When a gain peak (mostly the Ge-H stretch of GeH bonded to Ge and two Si) in the infrared difference spectrum (after less before, reacting groups only, field normal to the surface, 20 cm-1 line width) of the step SnH4(g) → SnH3* + H* (at the two atoms of one dimer (bare Ge and bare Ge)) on Si(001)-2×1 with all other surface sites capped by H (slab model with a cell area of 2.4 nm²) is calculated with r2SCAN+rVV10 (remark: the product may have lower forms), the harmonic vibrational frequency is 2068 cm⁻¹.

We ran PBEsol on the band of the torsion of OH bonded to Si (one mode per cell) at the reacting site after the step O-H* + Si(nPr)(OMe)3 → O-Si(nPr)(OMe)2* + MeOH on amorphous SiO2 with 4.1 OH per nm² (1.5 nm² cell) (remark: such values missed their lab check in r2SCAN+rVV10; one small patch, and a learned potential made the glass; the product may have lower forms; less sure, as it couples to atoms that were held) and found that its harmonic vibrational frequency is 723 cm⁻¹.